{"formula": "Li₄O(CO₃)", "sg": "No. 8", "xc": "r2SCAN", "hole effective mass along [001] [m0]": 0.97}
{"formula": "SrAuGa₃", "sg": "No. 107", "xc": "r2SCAN", "volume per atom [Å³ per atom]": 21}
{"formula": "C₅H₃NO₅", "sg": "No. 15", "xc": "r2SCAN+rVV10", "E_f [eV per atom]": -0.4}
{"formula": "SrMnNiP₂", "sg": "No. 119", "xc": "r2SCAN", "L*": 69, "CIE a*": -3, "yellowness (b*)": 5, "CIE 1976 a,b chroma": 6}
{"formula": "Sr₃Pt₄Ga₄", "sg": "No. 71", "xc": "r2SCAN", "DOS at the Fermi level [per eV per atom]": 0.50}
{"formula": "Y4Mg5Ni2", "sg": "P2/m", "xc": "r2SCAN", "bandwidth of hyperbolic dispersion [eV]": 0.00, "mean imaginary dielectric constant ε₂ due to interband transitions at wavelengths of 800 to 2500 nm": 41}
{"formula": "Mg₂AgAu₄Zn", "sg": "No. 123", "xc": "r2SCAN", "real part of the dielectric constant at a wavelength of 633 nm": -20, "optical dielectric constant (imaginary part, 633 nm)": 15}
{"formula": "MgSb3", "sg": "Pmm2", "xc": "r2SCAN+rVV10", "interband ε_2 at 0.5 eV": 31, "interband ε_2 at 0.75 eV": 51, "interband ε_2 at 1 eV": 40, "interband ε_2 at 1.25 eV": 28, "interband ε_2 at 1.5 eV": 22, "interband ε_2 at 2 eV": 24}
{"formula": "La₃Ir₂", "sg": "No. 148", "xc": "r2SCAN", "C15 [GPa]": 4.3}
{"formula": "half-Heusler MnIrSb", "xc": "r2SCAN+SOC", "orbital moment μ_L of Mn for spins parallel to the a axis [μ_B]": 0.044, "orbital moment μ_L of Ir for spins parallel to the a axis [μ_B]": 0.082}
{"formula": "Tl6OsF12", "sg": "P-1", "xc": "r2SCAN", "Tl 6s orbital occupancy per atom": 1.6, "thallium 6s band centre (filled states only, valence band top at zero) [eV]": -3.76, "Tl 6p orbital occupancy per atom": 0.5, "thallium 6p band centre (filled states only, valence band top at zero) [eV]": -4.27, "Os 5d orbital occupancy per atom": 5.4, "osmium 5d band centre (filled states only, valence band top at zero) [eV]": -3.94}
{"formula": "Sc₆RhAs₂", "sg": "No. 189", "xc": "r2SCAN", "L*": 68, "CIE a*": 9, "yellowness (b*)": 4, "CIE 1976 a,b chroma": 9}